Relaxed structures from a DFT study of a W vacancy near the interface of h-BN on monolayer WSe2

They can include metastable forms and reference structures, such as a clean host or a free molecule. Learned potentials proposed many of the starting structures, and made any amorphous part.

A periodic cell (B84N84Se32W15, charge +1, net moment 1 μB), relaxed in HSE06+D3(BJ):
215
Lattice="13.1978 0 0 0 11.4296 0 0 0 16.7688" pbc="T T T"
Se 0.859 1.344 1.53
Se 10.79 1.372 1.542
Se 0.99 6.984 1.54
Se 7.56 1.349 1.601
Se 2.63 4.135 1.608
Se 5.98 4.22 1.597
Se 9.213 4.217 1.579
Se 12.498 4.196 1.554
Se 4.283 6.988 1.575
Se 7.569 7.081 1.605
Se 10.86 7.062 1.571
Se 9.208 9.914 1.58
Se 12.551 9.9 1.563
Se 4.227 1.347 1.723
Se 2.657 9.9 1.714
Se 5.883 9.943 1.666
W 12.471 0.453 3.142
W 9.228 0.382 3.238
W 0.908 3.246 3.242
W 4.357 3.25 3.232
W 10.859 3.255 3.22
W 2.626 6.07 3.239
W 9.226 6.113 3.238
W 12.519 6.102 3.213
W 0.974 8.831 3.217
W 10.875 8.973 3.214
W 5.977 0.454 3.339
W 7.603 3.251 3.257
W 5.936 6.104 3.264
W 4.283 8.827 3.264
W 7.583 8.977 3.264
Se 1.029 1.337 4.748
Se 2.605 9.883 4.78
Se 12.568 9.943 4.814
Se 4.398 1.352 4.949
Se 7.662 1.367 4.934
Se 10.889 1.355 4.874
Se 2.628 4.133 4.868
Se 5.967 4.196 4.922
Se 9.245 4.216 4.897
Se 12.486 4.218 4.88
Se 0.968 6.991 4.904
Se 4.262 6.975 4.939
Se 7.592 7.067 4.904
Se 10.883 7.076 4.872
Se 5.902 9.9 4.916
Se 9.252 9.915 4.897
N 12.601 2.057 8.247
N 0.346 8.587 8.242
N 11.187 9.404 8.249
N 13.073 11.037 8.244
B 2.703 0.152 8.277
B 9.302 0.151 8.299
N 4.117 0.422 8.288
N 10.716 0.423 8.271
B 0.347 0.968 8.251
B 6.946 0.969 8.297
N 1.761 1.24 8.266
N 8.361 1.24 8.302
B 4.589 1.783 8.281
B 11.188 1.784 8.264
N 6.003 2.057 8.289
B 2.232 2.6 8.266
B 8.831 2.6 8.286
N 3.646 2.873 8.272
N 10.245 2.873 8.265
B 6.473 3.417 8.297
B 13.072 3.417 8.267
N 1.288 3.689 8.258
N 7.888 3.689 8.279
B 4.117 4.232 8.289
B 10.716 4.234 8.28
N 5.53 4.506 8.308
N 12.129 4.506 8.287
B 1.76 5.049 8.272
B 8.359 5.05 8.285
N 3.174 5.322 8.271
N 9.773 5.323 8.275
B 6.003 5.865 8.306
B 12.601 5.866 8.288
N 0.817 6.137 8.275
N 7.416 6.137 8.293
B 3.646 6.682 8.28
B 10.245 6.683 8.276
N 5.061 6.955 8.293
N 11.659 6.955 8.278
B 1.289 7.498 8.262
B 7.888 7.498 8.282
N 2.703 7.771 8.255
N 9.302 7.771 8.266
B 5.531 8.316 8.284
B 12.13 8.315 8.258
N 6.945 8.588 8.276
B 3.174 9.132 8.266
B 9.773 9.132 8.275
N 4.588 9.403 8.269
B 0.818 9.949 8.252
B 7.417 9.949 8.292
N 2.231 10.221 8.266
N 8.83 10.221 8.3
B 5.059 10.765 8.284
B 11.659 10.765 8.256
N 6.474 11.037 8.286
N 2.697 0.156 11.624
N 9.296 0.156 11.623
B 4.111 0.429 11.63
B 10.71 0.429 11.618
N 0.34 0.973 11.614
N 6.939 0.973 11.632
B 1.754 1.245 11.62
B 8.353 1.245 11.627
N 4.582 1.789 11.632
N 11.181 1.789 11.615
B 5.996 2.061 11.633
B 12.595 2.061 11.614
N 2.226 2.606 11.621
N 8.825 2.606 11.625
B 3.64 2.878 11.628
B 10.239 2.878 11.619
N 6.468 3.422 11.633
N 13.067 3.422 11.614
B 1.283 3.694 11.618
B 7.882 3.694 11.629
N 4.111 4.238 11.629
N 10.71 4.238 11.617
B 5.525 4.51 11.632
B 12.124 4.51 11.615
N 1.754 5.055 11.62
N 8.353 5.055 11.627
B 3.168 5.327 11.625
B 9.767 5.327 11.621
N 5.996 5.871 11.632
N 12.595 5.871 11.615
B 0.812 6.143 11.617
B 7.41 6.143 11.629
N 3.64 6.688 11.627
N 10.239 6.688 11.619
B 5.054 6.96 11.63
B 11.653 6.96 11.616
N 1.283 7.504 11.618
N 7.882 7.504 11.628
B 2.697 7.776 11.624
B 9.296 7.776 11.623
N 5.525 8.32 11.632
N 12.124 8.32 11.615
B 0.34 8.593 11.616
B 6.939 8.593 11.63
N 3.168 9.137 11.626
N 9.767 9.137 11.621
B 4.582 9.409 11.63
B 11.181 9.409 11.617
N 0.812 9.953 11.617
N 7.41 9.953 11.63
B 2.226 10.226 11.622
B 8.825 10.225 11.625
N 5.054 10.77 11.633
N 11.653 10.77 11.615
B 6.468 11.042 11.632
B 13.067 11.042 11.615
B 9.293 0.156 14.948
N 10.707 0.428 14.95
B 13.063 3.422 14.945
B 10.707 4.239 14.948
N 12.12 4.511 14.929
B 12.592 5.871 14.933
N 11.651 6.96 14.945
B 2.694 0.157 14.974
N 4.108 0.428 14.994
B 0.338 0.974 14.959
B 6.937 0.973 14.986
N 1.753 1.245 14.957
N 8.351 1.245 14.967
B 4.579 1.788 14.998
B 11.179 1.789 14.951
N 5.994 2.062 15.002
N 12.592 2.062 14.952
B 2.223 2.605 14.971
B 8.822 2.606 14.97
N 3.637 2.878 14.993
N 10.236 2.878 14.965
B 6.464 3.422 14.98
N 1.279 3.694 14.968
N 7.879 3.694 14.984
B 4.108 4.238 14.977
N 5.522 4.511 14.967
B 1.751 5.054 14.963
B 8.351 5.055 14.97
N 3.165 5.327 14.981
N 9.765 5.328 14.965
B 5.994 5.87 14.964
N 0.808 6.142 14.952
N 7.408 6.142 14.972
B 3.637 6.687 14.979
B 10.236 6.688 14.958
N 5.052 6.96 14.977
B 1.28 7.503 14.971
B 7.879 7.504 14.979
N 2.694 7.776 14.996
N 9.293 7.776 14.978
B 5.522 8.321 14.992
B 12.121 8.32 14.961
N 0.337 8.592 14.979
N 6.936 8.593 14.997
B 3.165 9.137 14.995
B 9.764 9.137 14.961
N 4.579 9.408 15.01
N 11.178 9.409 14.971
B 0.809 9.954 14.973
B 7.408 9.954 14.978
N 2.222 10.226 14.982
N 8.821 10.226 14.951
B 5.051 10.77 15.001
B 11.65 10.77 14.958
N 6.466 11.042 14.998
N 13.064 11.042 14.967

A periodic cell (B84N84Se32W15), relaxed in HSE06+D3(BJ):
215
Lattice="13.1978 0 0 0 11.4296 0 0 0 16.7688" pbc="T T T"
Se 0.919 1.114 1.601
Se 4.289 1.216 1.645
Se 7.583 1.173 1.585
Se 10.817 1.187 1.553
Se 2.629 3.938 1.607
Se 6.001 4.049 1.583
Se 9.229 4.041 1.575
Se 12.512 4.004 1.555
Se 1.002 6.827 1.557
Se 4.302 6.77 1.575
Se 7.576 6.901 1.595
Se 10.868 6.89 1.563
Se 2.7 9.642 1.604
Se 9.229 9.736 1.578
Se 12.582 9.725 1.592
Se 5.9 9.765 1.625
W 9.237 0.208 3.231
W 12.484 0.264 3.166
W 4.377 3.064 3.203
W 7.612 3.073 3.243
W 10.867 3.077 3.22
W 2.634 5.868 3.231
W 9.234 5.941 3.23
W 12.514 5.914 3.201
W 4.254 8.671 3.193
W 7.583 8.796 3.242
W 10.889 8.79 3.218
W 5.982 0.27 3.299
W 0.904 3.057 3.265
W 5.957 5.916 3.259
W 1.016 8.677 3.261
Se 0.979 1.211 4.824
Se 2.576 9.661 4.835
Se 12.568 9.761 4.837
Se 4.37 1.139 4.883
Se 7.653 1.181 4.912
Se 10.886 1.18 4.878
Se 2.647 3.942 4.86
Se 5.972 4.008 4.909
Se 9.247 4.042 4.887
Se 12.48 4.05 4.881
Se 0.966 6.782 4.883
Se 4.267 6.822 4.902
Se 7.598 6.898 4.895
Se 10.89 6.893 4.867
Se 5.881 9.727 4.866
Se 9.247 9.736 4.883
B 2.697 0.213 8.293
B 9.296 0.214 8.298
N 4.111 0.485 8.3
N 10.71 0.485 8.287
B 0.342 1.031 8.263
B 6.939 1.031 8.284
N 1.755 1.302 8.286
N 8.355 1.303 8.299
B 4.582 1.845 8.278
B 11.182 1.846 8.274
N 5.997 2.119 8.28
N 12.595 2.119 8.263
B 2.226 2.662 8.273
B 8.825 2.663 8.283
N 3.64 2.935 8.273
N 10.239 2.935 8.271
B 6.467 3.479 8.286
B 13.066 3.479 8.274
N 1.282 3.751 8.268
N 7.882 3.751 8.279
B 4.111 4.295 8.28
B 10.71 4.296 8.278
N 5.524 4.568 8.299
N 12.123 4.569 8.292
B 1.754 5.111 8.277
B 8.353 5.112 8.283
N 3.168 5.384 8.27
N 9.767 5.385 8.272
B 5.996 5.928 8.3
B 12.596 5.929 8.295
N 0.811 6.2 8.292
N 7.41 6.2 8.298
B 3.64 6.745 8.277
B 10.239 6.746 8.274
N 5.055 7.017 8.292
N 11.654 7.017 8.286
B 1.283 7.561 8.273
B 7.881 7.561 8.277
N 2.697 7.833 8.269
N 9.296 7.834 8.266
B 5.525 8.378 8.278
B 12.125 8.378 8.268
N 0.341 8.649 8.26
N 6.939 8.65 8.27
B 3.167 9.195 8.272
B 9.767 9.195 8.273
N 4.582 9.466 8.273
N 11.181 9.466 8.261
B 0.813 10.011 8.266
B 7.41 10.011 8.279
N 2.225 10.283 8.29
N 8.824 10.284 8.293
B 5.053 10.827 8.281
B 11.654 10.827 8.268
N 6.468 11.1 8.274
N 13.067 11.1 8.259
N 2.695 0.216 11.62
N 9.294 0.216 11.619
B 4.109 0.488 11.623
B 10.708 0.488 11.617
N 0.339 1.033 11.616
N 6.938 1.033 11.624
B 1.753 1.305 11.618
B 8.351 1.305 11.621
N 4.581 1.849 11.624
N 11.18 1.849 11.616
B 5.995 2.121 11.624
B 12.594 2.121 11.616
N 2.224 2.666 11.619
N 8.823 2.666 11.621
B 3.638 2.938 11.622
B 10.237 2.938 11.618
N 6.466 3.482 11.624
N 13.065 3.482 11.615
B 1.282 3.754 11.617
B 7.88 3.754 11.622
N 4.109 4.298 11.623
N 10.708 4.298 11.617
B 5.523 4.57 11.623
B 12.123 4.57 11.615
N 1.753 5.115 11.617
N 8.352 5.115 11.621
B 3.167 5.387 11.62
B 9.766 5.387 11.618
N 5.995 5.931 11.623
N 12.594 5.931 11.614
B 0.81 6.203 11.616
B 7.409 6.203 11.622
N 3.638 6.748 11.621
N 10.237 6.747 11.616
B 5.052 7.02 11.622
B 11.651 7.02 11.615
N 1.281 7.564 11.616
N 7.88 7.564 11.621
B 2.696 7.836 11.619
B 9.294 7.836 11.618
N 5.524 8.38 11.623
N 12.122 8.38 11.614
B 0.339 8.653 11.615
B 6.937 8.652 11.622
N 3.167 9.197 11.62
N 9.766 9.197 11.617
B 4.581 9.469 11.622
B 11.18 9.469 11.616
N 0.81 10.013 11.616
N 7.409 10.013 11.622
B 2.224 10.285 11.619
B 8.823 10.285 11.62
N 5.052 10.829 11.624
N 11.651 10.829 11.615
B 6.466 11.102 11.623
B 13.065 11.102 11.616
B 9.295 0.212 14.939
N 10.709 0.483 14.939
N 1.754 1.301 14.95
N 8.353 1.301 14.949
N 12.122 4.567 14.933
B 5.995 5.927 14.947
B 12.594 5.927 14.929
N 0.81 6.198 14.934
N 7.409 6.198 14.948
N 11.652 7.016 14.936
N 2.224 10.281 14.949
N 8.823 10.282 14.943
B 2.696 0.212 14.952
N 4.11 0.483 14.957
B 0.34 1.029 14.965
B 6.938 1.029 14.969
B 4.581 1.843 14.977
B 11.181 1.844 14.953
N 5.996 2.117 14.978
N 12.594 2.117 14.961
B 2.225 2.66 14.965
B 8.824 2.661 14.959
N 3.639 2.933 14.976
N 10.238 2.933 14.961
B 6.466 3.477 14.966
B 13.065 3.477 14.952
N 1.281 3.749 14.962
N 7.88 3.75 14.967
B 4.109 4.293 14.967
B 10.709 4.294 14.951
N 5.523 4.567 14.952
B 1.753 5.11 14.955
B 8.352 5.11 14.958
N 3.167 5.383 14.969
N 9.766 5.383 14.961
B 3.638 6.744 14.963
B 10.238 6.744 14.955
N 5.054 7.016 14.953
B 1.282 7.559 14.954
B 7.881 7.559 14.964
N 2.696 7.831 14.966
N 9.295 7.832 14.967
B 5.523 8.376 14.969
B 12.124 8.376 14.953
N 0.34 8.648 14.961
N 6.939 8.648 14.975
B 3.166 9.193 14.971
B 9.766 9.193 14.957
N 4.581 9.464 14.976
N 11.18 9.464 14.962
B 0.811 10.009 14.96
B 7.409 10.009 14.965
B 5.052 10.825 14.973
B 11.652 10.825 14.955
N 6.467 11.098 14.976
N 13.066 11.098 14.965

A periodic cell (B84N84Se32W15, net moment 2 μB), relaxed in HSE06+D3(BJ):
215
Lattice="13.1978 0 0 0 11.4296 0 0 0 16.7688" pbc="T T T"
Se 0.727 0.987 1.472
Se 7.488 0.878 1.587
Se 10.729 0.92 1.551
Se 2.567 3.67 1.6
Se 5.884 3.726 1.58
Se 9.138 3.758 1.578
Se 12.398 3.795 1.553
Se 0.939 6.563 1.573
Se 4.221 6.56 1.589
Se 7.516 6.596 1.596
Se 10.81 6.623 1.576
Se 5.876 9.435 1.612
Se 9.178 9.457 1.585
Se 12.524 9.481 1.589
Se 4.123 0.798 1.74
Se 2.604 9.53 1.727
W 12.398 0.015 3.178
W 4.283 2.737 3.233
W 0.806 2.8 3.194
W 7.512 2.783 3.243
W 10.781 2.811 3.217
W 2.571 5.605 3.236
W 5.872 5.616 3.246
W 9.172 5.655 3.235
W 12.452 5.672 3.229
W 0.993 8.447 3.223
W 7.54 8.497 3.248
W 10.842 8.521 3.224
W 9.15 11.365 3.233
W 4.278 8.43 3.277
W 5.916 11.321 3.28
Se 0.898 0.892 4.746
Se 2.548 3.651 4.84
Se 12.534 9.507 4.825
Se 4.248 0.819 4.886
Se 7.538 0.887 4.912
Se 10.782 0.913 4.874
Se 5.881 3.716 4.909
Se 9.159 3.754 4.886
Se 12.418 3.771 4.875
Se 4.22 6.521 4.912
Se 0.935 6.568 4.894
Se 7.527 6.586 4.888
Se 10.818 6.627 4.883
Se 2.638 9.427 4.874
Se 5.907 9.417 4.924
Se 9.201 9.46 4.885
B 0.361 1.094 8.248
N 12.615 2.182 8.25
B 2.717 0.278 8.286
B 9.316 0.278 8.293
N 4.13 0.549 8.309
N 10.73 0.549 8.29
B 6.959 1.094 8.283
N 1.775 1.367 8.266
N 8.374 1.367 8.291
B 4.602 1.909 8.283
B 11.202 1.909 8.269
N 6.016 2.182 8.28
B 2.245 2.726 8.264
B 8.845 2.727 8.28
N 3.66 2.998 8.269
N 10.259 2.999 8.267
B 6.487 3.543 8.285
B 13.086 3.543 8.262
N 1.302 3.815 8.264
N 7.901 3.815 8.283
B 4.13 4.359 8.278
B 10.73 4.36 8.269
N 5.544 4.633 8.293
N 12.143 4.633 8.277
B 1.773 5.175 8.282
B 8.372 5.176 8.29
N 3.188 5.447 8.274
N 9.786 5.448 8.27
B 6.016 5.993 8.305
B 12.615 5.993 8.291
N 0.831 6.264 8.303
N 7.43 6.264 8.314
B 3.659 6.809 8.284
B 10.259 6.809 8.273
N 5.074 7.082 8.296
N 11.673 7.081 8.281
B 1.303 7.624 8.285
B 7.902 7.624 8.292
N 2.717 7.896 8.282
N 9.316 7.897 8.273
B 5.545 8.442 8.29
B 12.144 8.442 8.269
N 0.361 8.713 8.266
N 6.96 8.713 8.286
B 3.187 9.258 8.279
B 9.787 9.258 8.273
N 4.601 9.53 8.285
N 11.2 9.53 8.263
B 0.832 10.075 8.262
B 7.43 10.075 8.284
N 2.245 10.347 8.282
N 8.844 10.348 8.287
B 5.072 10.891 8.292
B 11.673 10.891 8.267
N 6.487 11.163 8.28
N 13.086 11.162 8.251
N 2.715 0.286 11.621
N 9.314 0.286 11.618
B 4.128 0.558 11.625
B 10.728 0.558 11.614
N 0.358 1.103 11.611
N 6.957 1.103 11.626
B 1.772 1.375 11.616
B 8.371 1.375 11.621
N 4.6 1.919 11.626
N 11.199 1.919 11.611
B 6.014 2.191 11.626
B 12.613 2.191 11.611
N 2.243 2.735 11.617
N 8.842 2.735 11.619
B 3.657 3.007 11.623
B 10.256 3.007 11.614
N 6.486 3.552 11.626
N 13.084 3.552 11.611
B 1.301 3.824 11.615
B 7.899 3.824 11.622
N 4.129 4.368 11.624
N 10.728 4.368 11.614
B 5.543 4.64 11.626
B 12.142 4.64 11.612
N 1.772 5.185 11.618
N 8.371 5.184 11.622
B 3.186 5.457 11.623
B 9.785 5.457 11.618
N 6.014 6.001 11.627
N 12.613 6.001 11.614
B 0.829 6.273 11.617
B 7.428 6.273 11.625
N 3.657 6.817 11.626
N 10.256 6.817 11.617
B 5.071 7.09 11.628
B 11.671 7.09 11.615
N 1.301 7.634 11.619
N 7.9 7.634 11.625
B 2.715 7.906 11.623
B 9.314 7.906 11.62
N 5.543 8.45 11.629
N 12.142 8.45 11.615
B 0.358 8.723 11.616
B 6.957 8.722 11.627
N 3.186 9.267 11.625
N 9.785 9.267 11.618
B 4.6 9.539 11.628
B 11.199 9.539 11.615
N 0.829 10.083 11.616
N 7.428 10.083 11.626
B 2.243 10.355 11.621
B 8.842 10.355 11.621
N 5.072 10.899 11.628
N 11.67 10.899 11.612
B 6.485 11.172 11.627
B 13.085 11.172 11.613
B 9.317 0.289 14.941
N 10.73 0.56 14.921
N 1.775 1.378 14.948
B 11.202 1.921 14.935
N 12.614 2.194 14.936
B 13.085 3.554 14.942
B 10.73 4.371 14.949
N 12.143 4.644 14.934
B 12.615 6.004 14.932
N 0.831 6.275 14.93
N 7.43 6.275 14.939
N 11.673 7.093 14.944
B 11.673 10.902 14.942
B 2.716 0.289 14.96
N 4.131 0.56 14.963
B 0.36 1.106 14.957
B 6.959 1.105 14.978
N 8.374 1.378 14.957
B 4.602 1.92 14.977
N 6.016 2.193 14.984
B 2.245 2.737 14.961
B 8.845 2.738 14.958
N 3.66 3.01 14.976
N 10.259 3.01 14.952
B 6.487 3.554 14.97
N 1.302 3.826 14.955
N 7.901 3.827 14.962
B 4.13 4.37 14.973
N 5.544 4.644 14.965
B 1.773 5.186 14.953
B 8.372 5.187 14.952
N 3.187 5.459 14.976
N 9.786 5.459 14.961
B 6.016 6.004 14.954
B 3.659 6.82 14.978
B 10.259 6.82 14.958
N 5.074 7.093 14.969
B 1.302 7.636 14.958
B 7.902 7.636 14.961
N 2.716 7.908 14.983
N 9.316 7.908 14.967
B 5.544 8.454 14.98
B 12.144 8.453 14.954
N 0.36 8.724 14.961
N 6.96 8.725 14.979
B 3.187 9.27 14.985
B 9.787 9.27 14.96
N 4.601 9.541 14.988
N 11.2 9.541 14.956
B 0.832 10.086 14.963
B 7.43 10.086 14.975
N 2.245 10.358 14.967
N 8.844 10.359 14.956
B 5.072 10.902 14.981
N 6.487 11.174 14.986
N 13.086 11.174 14.951

A periodic cell (B84N84Se32W15, charge -1, net moment 1 μB), relaxed in HSE06+D3(BJ):
215
Lattice="13.1978 0 0 0 11.4296 0 0 0 16.7688" pbc="T T T"
Se 0.914 1.171 1.461
Se 12.559 4.002 1.54
Se 7.659 1.133 1.588
Se 10.91 1.138 1.56
Se 4.384 1.172 1.648
Se 2.71 3.91 1.585
Se 6.077 4.016 1.576
Se 9.301 4.007 1.575
Se 1.062 6.8 1.585
Se 4.356 6.777 1.596
Se 7.646 6.874 1.6
Se 10.938 6.852 1.58
Se 9.286 9.695 1.593
Se 12.631 9.676 1.584
Se 2.726 9.72 1.737
Se 5.932 9.729 1.677
W 9.306 0.176 3.234
W 12.58 0.184 3.172
W 0.963 2.993 3.184
W 4.457 3.032 3.196
W 7.687 3.036 3.241
W 10.945 3.045 3.211
W 2.704 5.824 3.234
W 9.3 5.904 3.236
W 12.584 5.872 3.22
W 10.956 8.752 3.23
W 6.063 0.243 3.31
W 6.029 5.878 3.253
W 4.291 8.631 3.286
W 1.061 8.674 3.263
W 7.644 8.756 3.262
Se 1.15 1.071 4.686
Se 2.701 3.868 4.824
Se 4.46 1.137 4.897
Se 10.973 1.135 4.858
Se 7.735 1.154 4.918
Se 6.048 3.973 4.901
Se 9.324 4 4.885
Se 12.584 3.977 4.87
Se 4.345 6.729 4.919
Se 1.044 6.76 4.888
Se 10.955 6.847 4.877
Se 7.662 6.854 4.902
Se 5.957 9.702 4.898
Se 9.314 9.703 4.89
Se 12.625 9.714 4.859
Se 2.693 9.522 4.972
B 2.677 0.21 8.293
B 9.277 0.211 8.302
N 4.091 0.481 8.306
N 10.691 0.481 8.289
B 0.323 1.027 8.252
B 6.92 1.027 8.292
N 1.736 1.299 8.279
N 8.335 1.3 8.31
B 4.563 1.841 8.277
B 11.163 1.842 8.266
N 5.978 2.115 8.288
N 12.576 2.115 8.251
B 2.207 2.658 8.263
B 8.806 2.659 8.286
N 3.621 2.931 8.272
N 10.22 2.932 8.272
B 6.447 3.476 8.287
B 13.047 3.476 8.261
N 1.263 3.748 8.263
N 7.862 3.748 8.283
B 4.091 4.291 8.28
B 10.691 4.293 8.274
N 5.505 4.565 8.303
N 12.104 4.565 8.288
B 1.734 5.108 8.279
B 8.334 5.109 8.286
N 3.149 5.381 8.28
N 9.748 5.382 8.277
B 5.976 5.925 8.309
B 12.576 5.925 8.299
N 0.792 6.196 8.306
N 7.391 6.196 8.309
B 3.62 6.742 8.295
B 10.22 6.742 8.28
N 5.035 7.014 8.314
N 11.634 7.014 8.3
B 1.265 7.557 8.291
B 7.862 7.558 8.288
N 2.677 7.828 8.302
N 9.277 7.83 8.277
B 5.505 8.375 8.295
B 12.106 8.374 8.279
N 0.322 8.646 8.28
N 6.92 8.646 8.289
B 3.147 9.191 8.285
B 9.748 9.192 8.279
N 4.562 9.463 8.293
N 11.162 9.463 8.272
B 0.794 10.008 8.276
B 7.391 10.008 8.29
N 2.205 10.28 8.307
N 8.805 10.28 8.303
B 5.033 10.823 8.29
B 11.634 10.824 8.269
N 6.449 11.096 8.288
N 13.047 11.096 8.261
N 2.676 0.221 11.621
N 9.275 0.221 11.619
B 4.09 0.493 11.625
B 10.689 0.493 11.615
N 0.319 1.037 11.611
N 6.918 1.037 11.625
B 1.733 1.309 11.616
B 8.332 1.309 11.621
N 4.561 1.853 11.624
N 11.16 1.853 11.611
B 5.975 2.125 11.625
B 12.575 2.125 11.611
N 2.205 2.67 11.615
N 8.804 2.67 11.619
B 3.619 2.942 11.621
B 10.218 2.942 11.614
N 6.447 3.486 11.625
N 13.046 3.486 11.61
B 1.262 3.758 11.614
B 7.861 3.758 11.622
N 4.09 4.303 11.623
N 10.689 4.303 11.614
B 5.504 4.575 11.626
B 12.103 4.575 11.613
N 1.733 5.119 11.618
N 8.332 5.119 11.622
B 3.147 5.391 11.623
B 9.746 5.391 11.618
N 5.976 5.935 11.628
N 12.574 5.936 11.615
B 0.791 6.208 11.618
B 7.389 6.208 11.626
N 3.619 6.752 11.628
N 10.218 6.752 11.619
B 5.033 7.024 11.629
B 11.632 7.024 11.617
N 1.262 7.568 11.622
N 7.861 7.568 11.627
B 2.676 7.841 11.626
B 9.275 7.84 11.623
N 5.504 8.385 11.631
N 12.103 8.385 11.618
B 0.32 8.657 11.62
B 6.918 8.657 11.629
N 3.147 9.201 11.629
N 9.746 9.201 11.621
B 4.561 9.473 11.63
B 11.161 9.473 11.618
N 0.791 10.018 11.619
N 7.389 10.017 11.628
B 2.205 10.29 11.623
B 8.803 10.29 11.623
N 5.033 10.834 11.629
N 11.632 10.834 11.615
B 6.446 11.106 11.628
B 13.046 11.106 11.615
B 2.677 0.224 14.948
B 9.277 0.224 14.938
N 10.69 0.495 14.925
N 1.737 1.312 14.922
N 8.335 1.313 14.942
B 11.163 1.856 14.937
N 12.575 2.129 14.93
B 2.206 2.671 14.949
N 10.22 2.945 14.945
B 13.046 3.488 14.936
N 1.263 3.761 14.947
B 10.691 4.306 14.942
N 12.103 4.579 14.918
B 12.576 5.938 14.926
N 0.791 6.209 14.933
N 7.391 6.21 14.948
N 11.634 7.028 14.932
N 8.804 10.294 14.948
N 4.091 0.494 14.953
B 0.322 1.042 14.954
B 6.92 1.041 14.97
B 4.563 1.855 14.973
N 5.978 2.129 14.972
B 8.806 2.673 14.953
N 3.621 2.944 14.961
B 6.447 3.489 14.965
N 7.862 3.761 14.961
B 4.09 4.305 14.964
N 5.505 4.579 14.95
B 1.734 5.121 14.954
B 8.334 5.122 14.958
N 3.148 5.394 14.968
N 9.748 5.395 14.955
B 5.976 5.939 14.951
B 3.62 6.755 14.975
B 10.22 6.756 14.956
N 5.035 7.027 14.958
B 1.264 7.57 14.965
B 7.862 7.571 14.972
N 2.677 7.843 14.983
N 9.276 7.844 14.97
B 5.505 8.388 14.983
B 12.106 8.388 14.956
N 0.321 8.659 14.963
N 6.92 8.66 14.983
B 3.147 9.205 14.99
B 9.748 9.205 14.964
N 4.563 9.476 14.989
N 11.161 9.476 14.96
B 0.793 10.021 14.966
B 7.391 10.021 14.976
N 2.205 10.293 14.958
B 5.033 10.837 14.983
B 11.634 10.837 14.951
N 6.449 11.11 14.982
N 13.047 11.109 14.955
